Calculated properties

* Cs2GeSi (space group P23): HSE06 theoretical Eg^dir 2.02 eV, theoretical electronic band gap Eg with SOC included 2.02 eV